1. HfZr2N (space group Cmc21), (100) surface, 8.0 Å film: HSEsol density of states within about 0.2 eV of the Fermi level 0.529 states/eV per atom
2. FeTeSe (space group P2/m), neutral He interstitial, 24-atom cell, from the pure elements: LDA (remark: doubtful: it includes the strain energy of another functional's geometry) defect formation energy 1.6 eV
3. La3Te2S (space group P-3m1), P substituting for Te, substituted fraction x = 1/8: BEEF-vdW density of states within about 0.4 eV of the Fermi level 0.723 states/eV per atom
4. La3Cu (space group Imm2): PBEsol volume 28 Å³ per atom
5. (101) Sc2Sb surface (space group P4/nmm), 14.7 Å thick film: HISS+SOC density of states within about 0.2 eV of the Fermi level 0.664 states/eV per atom
6. LiErNiSn (space group F-43m): PBEsol net moment 0.7 μB per atom
7. NbW3S4Te4 (space group Pm), As substituting for S (site 2 of 4), substituted fraction x = 1/8: HSE12s density of states within about 0.4 eV of the Fermi level 0.330 states/eV per atom
8. Pd6Ge2Sb (space group P31m), Al substituting for Sb, substituted fraction x = 1/6: r2SCAN lattice constant a 6.975 Å, lattice constant c 3.362 Å, mean distance from the doped site to its 9 nearest neighbours 2.585 Å, change in volume per atom -0.944 %
9. MnFe6Ga (space group P-6m2), neutral Fe vacancy (site 2 of 2), calculated in a cell of 24 atoms: r2SCAN density of states within about 0.4 eV of the Fermi level 0.666 states/eV per atom, spin polarisation near the Fermi level -50.49 %, net spin moment of the cell 57.3 μB, largest spin moment on one atom 3.914 μB
10. TaMo6 (space group I4/mmm): r2SCAN density of states within about 0.2 eV of the Fermi level 0.445 states/eV per atom
11. LaIrAl (space group Pnma), (010) surface, 6.4 Å film: r2SCAN surface energy 1.2 J/m²
12. Ga7As4Sb3 (space group P1), Ge substituting for Sb (site 1 of 3), substituted fraction x = 1/6: HSE06 calculated widest gap near the Fermi level 0.402 eV, calculated gap between filled and empty levels 0.000 eV